trigonal RbSb(AsO4)2 (#147) was studied in DFT-r2SCAN, where its ⟨q_Bader⟩(Rb) equals 0.91 e, its ⟨q_Bader⟩(Sb) equals 3.20 e, its ⟨q_Bader⟩(As) equals 2.85 e and its ⟨q_Bader⟩(O) equals -1.23 e.